DFT-HSE06 predicts that Cs3Rb3Bi2 [P3m1] has a computed E$_g$ of 0.34 eV.
DFT-HSE06 gives CuBr (copper(I) bromide) [P6$_3$/mmc] a computed E$_g$ of 2.07 eV. Experimentally, CuBr (sphalerite, F-43m) has a band gap of 2.96 eV (298 K).
DFT-r2SCAN predicts that Mg$_3$Rh$_4$Ga [P4/mmm] has a computed E$_g$ of 0.00 eV.
DFT-r2SCAN predicts that Ag2Mo3OSe6 [P-62m] has a computed E$_g$ of 0.00 eV.
DFT-HSE06 gives EuZr4S8 [R-3m] a computed E$_g$ of 0.00 eV.
DFT-r2SCAN gives Y7AuS5 [Cmcm] a computed E$_g$ of 0.00 eV.
DFT-HSE06 gives Ca2AuP [Fm-3m] a computed E$_g$ of 0.62 eV.
DFT-HSE06 predicts that K$_2$LiVF$_6$ [Fm-3m] has a computed E$_g$ of 3.54 eV.
DFT-HSE06 predicts that K$_2$MoO$_2$(PO$_4$) [Fmm2] has a computed E$_g$ of 3.00 eV.
DFT-r2SCAN predicts that SnW2O8 [P2/c] has a computed E$_g$ of 3.32 eV.
DFT-HSE06 gives TaMnRuSn [F-43m] a computed E$_g$ of 0.76 eV.
DFT-HSE06 gives CeAm$_3$As$_4$ [Cmmm] a computed E$_g$ of 0.00 eV.